First-principles data

trigonal Ga2Zn2AgCa in #164 by DFT-r2SCAN -> CIELAB lightness 83, a* -1, CIELAB b* 5, chroma C* 5
tetragonal Mn2TiB2 in #139 by DFT-r2SCAN -> CIELAB lightness 80, a* -2, CIELAB b* 0.00, chroma C* 2
Sc2AuZn in Fm-3m by DFT-r2SCAN -> CIELAB lightness 67, a* 4, CIELAB b* -2, chroma C* 4
orthorhombic In6Zr5Hf in #71 by DFT-r2SCAN -> CIELAB lightness 73, a* 3, CIELAB b* 1, chroma C* 3
tetragonal IrMnZr2 in #123 by DFT-r2SCAN -> CIELAB lightness 78, a* 2, CIELAB b* 8, chroma C* 8
MoRu3P2 in Pmc21 by DFT-r2SCAN -> CIELAB lightness 81, a* -1, CIELAB b* 4, chroma C* 4
monoclinic Ga4Mg7Ba3 in #12 by DFT-r2SCAN -> CIELAB lightness 79, a* 2, CIELAB b* -1, chroma C* 3
Ta2Nb5W5 in C2/m by DFT-r2SCAN -> CIELAB lightness 79, a* 1, CIELAB b* 2, chroma C* 2